Calculated properties

According to r²SCAN+rVV10, Pt5HgSe (P4/mmm) has a total magnetic moment per atom of 0.00 Bohr magnetons per atom.
At the PBEsol, at 300 K with vibrations level, PaPtSn (F-43m, cubic) shows a PBEsol volume at 300 K including vibrational effects of 24.13 Å³/atom.
According to PBEsol with the coupling to phonons, CaRh2 (Fd-3m) has a Sommerfeld coefficient of 25.04 mJ/(mol K²).
At the r²SCAN level, KNa7Be4I16 (Pm) shows a total magnetic moment per atom of 0.00 Bohr magnetons per atom.
At the r²SCAN+rVV10 level, ordered Hg0.5Zn0.5Cl2 (I-4, tetragonal) shows an enthalpy of formation of -1.09 eV per atom.
According to isotropic Eliashberg theory in PBEsol, Pt2Si (I4/mmm) has a Tc (isotropic Migdal–Eliashberg) of 0.0 K.
At the r²SCAN level, lithium indium sulfide (Cmmm, orthorhombic) shows a calculated minimum direct band gap of 2.34 eV. Experiment gives LiInS2 (Pna21) a band gap of 3.56 eV (298 K).
According to r²SCAN, In2NbO5 (Pnma, orthorhombic) has an enthalpy of formation of -2.13 eV per atom.
At the HSE06 level, thoreaulite (SnTa2O6) shows a calculated VBM–CBM gap of 3.02 eV.
According to r²SCAN, CaCuGe (P-6m2, hexagonal) has an enthalpy of formation of -0.49 eV per atom.
At the r²SCAN+rVV10 level, KGa2I3Br4 (P1, triclinic) shows a calculated minimum direct band gap of 3.42 eV.
At the r²SCAN, from the Fermi surface level, FeNiPt2 (P4/mmm, tetragonal) shows a mean plasma frequency of 6.25 eV.